formula, symmetry, system, method, surface energy referenced to the bulk and molecular H2 [J m⁻²]
hexagonal SnGe, "P6_3mc, hexagonal", "(10-10) slab, hydrogen-terminated film, 11.1 Å thick", LDA, 0.334